When an O_N center in sinoite (Si2N2O) (total magnetic moment 0 μB for q = -1 and 1 μB for q = -2, metastable configuration at q = -1) is calculated with HISS (remark: one charge is never the lowest (negative U); such values missed their lab check), the vertical optical transition energy for electron ionization at q = -2 is 2.78 eV and the Eem for hole capture at q = -2 (vertical, if radiative) is 4.65 eV.
We ran DD-r2SCAN on the In_Hf–Lu_Hf pair in baddeleyite-type HfO2 (total magnetic moment 1 μB for q = -1 and 0 μB for q = -2, metastable configuration at q = -1) (remark: one charge is never the lowest (negative U); the pair isn't bound at some charges; the host also self-traps holes; such values missed their lab check) and found that its vertical photoionisation energy for hole release from charge state -1 is 2.55 eV.
We ran DD-r2SCAN on a Se_O center in bixbyite In2O3 (μ_tot(q = +4) = 0 μB, μ_tot(q = +3) = 1 μB) (remark: it has rearranged away from the named sites; one charge is never the lowest (negative U); such values missed their lab check) and found that its vertical optical transition energy for electron ionization at q = +3 is 3.29 eV.
When the N_As–H_i pair in GaAs (total magnetic moment 1 μB for q = 0 and 0 μB for q = -1, metastable configuration at q = -1) is calculated with HISS (remark: such values missed their lab check), the vertical optical transition energy for electron ionization at q = -1 is 0.49 eV and the Eem for hole capture at q = -1 (vertical, if radiative) is 1.23 eV.
We ran DFT (r2SCAN) on a vacancy of P in zinc-blende GaP [F-43m] (net spin 0 μB at charge -1 and 1 μB at charge -2) (remark: one charge is never the lowest (negative U); such energies were too low in their lab check) and found that its vertical optical transition energy for electron ionization at q = -2 is 0.42 eV and its Eem for hole capture at q = -2 (vertical, if radiative) is 1.42 eV.
We ran DD-r2SCAN on the As_Si–C_O pair in alpha-quartz SiO2 [No. 154] (total magnetic moment 0 μB for q = -1 and 1 μB for q = -2, metastable configuration at q = -1) (remark: it has rearranged away from the named sites; one charge is never the lowest (negative U); the pair isn't bound at some charges; such values missed their lab check) and found that its vertical optical transition energy for electron ionization at q = -2 is 4.22 eV and its Eem for hole capture at q = -2 (vertical, if radiative) is 6.36 eV.
When Pb on Zr's site in monoclinic ZrO2 [P21/c] (net spin 1 μB at charge +1 and 0 μB at charge 0) is calculated with DD-r2SCAN (remark: the host also self-traps holes; such values missed their lab check), the vertical photoionisation energy for hole release from charge state +1 is 2.14 eV.
We ran DFT (r2SCAN) on a C_La center in hexagonal La2O3 (total magnetic moment 3 μB for q = +4 and 2 μB for q = +3, metastable configuration at q = +3) (remark: it has rearranged away from the named sites; the same atoms are lower as another defect; the spin is unsure; one charge would lose its carrier to a band; the host also self-traps holes; such energies were too low in their lab check) and found that its vertical photoionisation energy for hole release from charge state +4 is 0.37 eV.
We ran DFT (r2SCAN) on a Si_Hf center in ZrHfO4 [No. 7] (total magnetic moment 0 μB for q = 0 and 1 μB for q = -1, metastable configuration at q = -1) (remark: it has rearranged away from the named sites; such energies were too low in their lab check) and found that its vertical optical transition energy for electron ionization at q = -1 is 1.04 eV.
We ran hybrid DFT (HSE06) on Sn on Ga's site next to interstitial H in wurtzite GaN [P63mc] (net spin 0 μB at charge +2 and 1 μB at charge +1, in a metastable form at charge +2) (remark: one charge is never the lowest (negative U); the pair isn't bound at some charges; such energies were too low in their lab check) and found that its vertical optical transition energy for electron ionization at q = +1 is 2.29 eV and its Eem for hole capture at q = +1 (vertical, if radiative) is 0.92 eV.
We ran DFT (r2SCAN) on a B_Be center in wurtzite BeO [No. 186] (total magnetic moment 0 μB for q = -3 and 1 μB for q = -4, metastable configuration at q = -3) (remark: the same atoms are lower as another defect; an unsure charge correction; such energies were too low in their lab check) and found that its vertical optical transition energy for electron ionization at q = -4 is 2.55 eV and its Eem for hole capture at q = -4 (vertical, if radiative) is 6.00 eV.
When As on Ge's site next to P on Ge's site in diamond-cubic Ge [Fd-3m] (net spin 1 μB at charge +1 and 0 μB at charge 0, in a metastable form at charge 0) is calculated with DFT (r2SCAN) (remark: the pair isn't bound at some charges; such energies were too low in their lab check), the vertical optical transition energy for electron ionization at q = 0 is 0.32 eV and the Eem for hole capture at q = 0 (vertical, if radiative) is 0.13 eV.
We ran DD-r2SCAN on the O_i–O_i pair in β-Si3N4 (total magnetic moment 0 μB for q = -2 and 1 μB for q = -3, metastable configuration at q = -2) (remark: a lower electronic state was found; one charge is never the lowest (negative U); the pair isn't bound at some charges; such values missed their lab check) and found that its vertical optical transition energy for electron ionization at q = -3 is 5.79 eV and its Eem for hole capture at q = -3 (vertical, if radiative) is 1.17 eV.
We ran HISS on a Si_Al center in θ-Al2O3 (Al site with 4 O ligands, mean bond length 1.77 Å, net spin moment 1 μB when the charge is 0 and 0 μB when it is -1) (remark: one charge is never the lowest (negative U); a lower electronic state was found; such values missed their lab check) and found that its vertical optical transition energy for electron ionization at q = -1 is 2.93 eV and its Eem for hole capture at q = -1 (vertical, if radiative) is 4.91 eV.
When C on B's site in h-BN [P63/mmc] (net spin 1 μB at charge 0 and 0 μB at charge -1) is calculated with HISS (remark: such values missed their lab check), the vertical optical transition energy for electron ionization at q = -1 is 1.26 eV and the Eem for hole capture at q = -1 (vertical, if radiative) is 5.00 eV.
We ran DFT (r2SCAN) on a Pd_Ti center in antiferrodistortive TiSrO3 (μ_tot(q = -1) = 1 μB, μ_tot(q = -2) = 2 μB) (remark: depends on the cell's size; may include a distortion of the host itself; such energies were too low in their lab check) and found that its vertical optical transition energy for electron ionization at q = -2 is 1.49 eV and its Eem for hole capture at q = -2 (vertical, if radiative) is 0.81 eV.
When Ta on Ge's site in rutile GeO2 [P42/mnm] (net spin 0 μB at charge +1 and 1 μB at charge 0) is calculated with HISS (remark: such values missed their lab check), the vertical optical transition energy for electron ionization at q = 0 is 1.69 eV and the Eem for hole capture at q = 0 (vertical, if radiative) is 3.35 eV.
We ran DFT (r2SCAN) on the Zr_Ga–V_O pair in monoclinic Ga2O3 (Ga site: 6-fold O coordination, mean distance 2.00 Å, O site: 3-fold Ga coordination, mean distance 1.87 Å, net moment 1 μB (q = +2) and 0 μB (q = +1), metastable geometry for q = +2) (remark: one charge is never the lowest (negative U); the pair isn't bound at some charges; the host also self-traps holes; such energies were too low in their lab check) and found that its vertical photoionisation energy for hole release from charge state +2 is 2.03 eV.
We ran hybrid DFT (HSE06) on a V_Ti center in anatase TiO2 (total magnetic moment 1 μB for q = -1 and 0 μB for q = -2, metastable configuration at q = -2) (remark: one charge is never the lowest (negative U); such energies were too low in their lab check) and found that its vertical optical transition energy for electron ionization at q = -2 is 2.89 eV.
When the Cu_Zn–V_O pair in ZnO (μ_tot(q = 0) = 1 μB, μ_tot(q = -1) = 0 μB) is calculated with DD-r2SCAN (remark: one charge is never the lowest (negative U); such values missed their lab check), the vertical optical transition energy for electron ionization at q = -1 is 2.00 eV and the Eem for hole capture at q = -1 (vertical, if radiative) is 1.35 eV.
We ran hybrid DFT (HSE06) on Cl on S's site in 2H-WS2 [P63/mmc] (net spin 0 μB at charge +1 and 1 μB at charge 0) (remark: such energies were too low in their lab check) and found that its vertical optical transition energy for electron ionization at q = 0 is 0.84 eV and its Eem for hole capture at q = 0 (vertical, if radiative) is 0.67 eV.
We ran DFT (r2SCAN) on Bi on Si's site next to interstitial Cl in diamond cubic Si [Fd-3m] (net spin 0 μB at charge +2 and 1 μB at charge +1) (remark: one charge is never the lowest (negative U); the pair isn't bound at some charges; such energies were too low in their lab check) and found that its vertical optical transition energy for electron ionization at q = +1 is 0.56 eV and its Eem for hole capture at q = +1 (vertical, if radiative) is 0.21 eV.
When a Ge_Y center in cubic Y2O3 [No. 206] (Y site with 6 O ligands, mean bond length 2.28 Å, net spin moment 0 μB when the charge is +1 and 1 μB when it is 0) is calculated with hybrid DFT (HSE06) (remark: one charge is never the lowest (negative U); such energies were too low in their lab check), the vertical optical transition energy for electron ionization at q = 0 is 3.87 eV.
When a Ni_Hf center in zircon-type HfSiO4 (μ_tot(q = -2) = 2 μB, μ_tot(q = -3) = 1 μB) is calculated with DD-r2SCAN (remark: such values missed their lab check), the vertical optical transition energy for electron ionization at q = -3 is 1.78 eV and the Eem for hole capture at q = -3 (vertical, if radiative) is 6.80 eV.